Computed values

| formula | space group | system | theory | calculated bandgap energy [eV] |
|---|---|---|---|---|
| B2PN | Cmm2 | Pmm2 chemical order, 67% hetero-pairs | DFT-HSE06 | 1.38 |